DFT (PBEsol) gives Tl<sub>4</sub>SiC<sub>4</sub> in P6<sub>3</sub>mc an elastic constant C33 of 119.0 GPa, an elastic constant C44 of 20.00 GPa, a Poisson's ratio (Hill average) of 0.355, a longitudinal speed of sound in a polycrystal of 3.546 km/s, a transverse speed of sound in a polycrystal of 1.683 km/s and an elastic Debye temperature of 219.2 K.